crystal, space group, theory, result
Ba4BiCl5, "Immm, orthorhombic", r2SCAN, crystallographic density D_x 4.014 g/cm^3; nearest-neighbor distance averaged over all atoms 3.192 angstrom; unit cell dimension a 4.953 angstrom; lattice parameter b 8.830 angstrom; lattice parameter c 17.70 angstrom; average Bi-site bond length (6 nearest neighbors) 3.423 angstrom
In2Ga5Sb7, "I-4m2, tetragonal", PET-OMAD-S (machine-learned potential), elastic constant C44 31.00 GPa; isotropic Poisson ratio (VRH) 0.279; Vickers hardness (empirical model) 3.561 GPa; aggregate compressional wave velocity V_P 3.702 km s⁻¹; polycrystalline transverse sound velocity 2.048 km s⁻¹; Θ_D (elastic) 218.2 K